compound & symmetry & case & functional & remark & result \\
\hline
double perovskite Cs$_{2}$NaMoCl$_{6}$ & Fm-3m & - & DFT (PBE) & - & E$_{f}$ -1.6 eV atom⁻¹ \\
RbAuSe & Cmcm & - & HSE06 hybrid DFT & - & computed band gap 2.6 eV \\
PbF$_{3}$ & R-3 & - & r²SCAN+rVV10 & - & computed smallest direct band-gap energy E$_{g}$,dir 3.07 eV \\
Li$_{4}$Ag$_{2}$In & C2/m & - & DFT (PBEsol) & - & V/N 17 Å³ per atom \\
Li$_{2}$IBr & I-42d & - & HSE06 hybrid DFT & - & computed smallest direct band-gap energy E$_{g}$,dir 5.50 eV \\
Fe$_{3}$Se$_{4}$Br & Pmn2$_{1}$ & - & r²SCAN+rVV10 & - & E$_{f}$ -0.1 eV atom⁻¹ \\
Rb$_{2}$KAu$_{7}$ & R3m & - & r2SCAN meta-GGA & - & V/N 27 Å³ per atom \\
Nb3Mo4N5 & P-6m2 & - & r2SCAN meta-GGA & - & V/N 11 Å³ per atom \\
Na$_{2}$SrHgP$_{2}$ & Pmc2$_{1}$ & - & r²SCAN+rVV10 & - & K$_{0}$ 44 GPa \\
Ce$_{4}$U$_{3}$O$_{12}$ & P-3m1 & - & r²SCAN+U & - & ρ 8.64 g/cc; ΔE vs. competing phases 18 meV per atom \\
ScPd2Tl & Fm-3m & - & r2SCAN meta-GGA & - & ρ 10.74 g/cc; cohesive energy 4.24 eV atom⁻¹; density of states at the Fermi energy 0.47 per eV per atom \\
LiMnTe$_{2}$ & P3m1 & - & r2SCAN meta-GGA & the magnetic order is undecided & largest atomic magnetic moment 4.20 μB; magnetization 0.39 T; absolute spin polarisation at the Fermi level 48 %; lowest energy among non-FM spin configurations, referenced to FM 0.8 meV per magnetic atom \\
ThCr$_{2}$Si$_{2}$ & I4/mmm & - & DFT (PBE) & - & V/N 17 Å³ per atom \\
CsFeWCl$_{7}$ & P4$_{2}$/mmc & - & a test of r²SCAN+rVV10's magnetic order (no splitting calculated) & - & mean altermagnetic spin-splitting energy calculated with the HSE06 hybrid functional 0.000 eV \\
Rb$_{2}$PdO$_{2}$ & Immm & - & DFT (PBEsol) & - & computed smallest direct band-gap energy E$_{g}$,dir 1.42 eV \\
NaInSe2 & R-3m & - & r²SCAN+rVV10 & - & E$_{f}$ -1.0 eV atom⁻¹ \\
AlB2-type lutetium diboride & - & NSP calculation & r2SCAN meta-GGA & - & Young's modulus 415 GPa \\
K$_{2}$NiIrO$_{6}$ & C2/m & - & r²SCAN+U & - & E$_{f}$ -1.2 eV atom⁻¹ \\
K$_{2}$Ni$_{2}$Sn(CN)$_{4}$ & Fmm2 & - & r2SCAN meta-GGA & - & E$_{f}$ -0.1 eV atom⁻¹ \\
Ra2PdUO6 & I4/m & - & HSE06 hybrid DFT & - & computed smallest direct band-gap energy E$_{g}$,dir 2.80 eV \\
Na$_{2}$PdH$_{3}$ & Cmmm & - & r²SCANh & - & V/N 15 Å³ per atom \\
Ta2ZnC & P63/mmc & - & r2SCAN meta-GGA & - & total magnetic moment per atom 0.0 μB/atom \\
K$_{14}$Co$_{8}$O$_{23}$ & C2/m & - & r²SCAN+U & - & V/N 17 Å³ per atom \\
AlCrO$_{3}$ & P2$_{1}$/m & - & r²SCAN+U & - & ρ 3.97 g/cc \\